hybrid DFT (HSE06) predicts that InAl₂N₃ (P3̄m1, trigonal) has a computed band gap of 3.83 eV.

optPBE-vdW predicts that AlNiCu₂ (Pmm2, orthorhombic) has a computed band gap of 0.00 eV.

hybrid DFT (HSE06) predicts that In3Al2GaSb6 (P31m) (+0.75% biaxial strain in the (0001) plane) has a computed band gap of 0.71 eV.

hybrid DFT (HSE06) gives AcZn₂PAsN₃ (Cm, monoclinic) a computed band gap of 1.93 eV.

hybrid DFT (HSE06) predicts that SnSiGe₂ (Pmm2, orthorhombic) has a computed band gap of 0.17 eV.

hybrid DFT (HSE06) predicts that Ba2MgCrO6 (Fm-3m) has a computed band gap of 1.69 eV.

r2SCAN0 gives Ga₄AlSb₅ (Imm2, orthorhombic) a computed band gap of 1.77 eV. As measured, Al0.2Ga0.8Sb (alloy, F-43m) has a band gap of 0.94 eV (300 K, cast ingot, p-type 8.6e17 to 2.8e18 cm-3, optical).

HISS predicts that Sr4ZrPb3O12 (P-1) has a computed band gap of 2.77 eV.

LC-ωPBE gives CaMgS₂ (P4/mmm, tetragonal) (+3.6% isotropic strain within the (001) plane) a computed band gap of 7.95 eV.

GW (G₀W₀@PBE) gives HgSb₂Se₂Cl₂ (C2/m, monoclinic) ((001) biaxial strain, ε∥ = +2.4%, ε⊥ = 0) a computed band gap of 1.59 eV.

DD-RSH-CAM predicts that BI₃ (P6₃/m, hexagonal) (under 2 GPa) has a computed band gap of 4.22 eV.

SCAN gives AuSi₂P₃ (Imm2, orthorhombic) a computed band gap of 0.00 eV.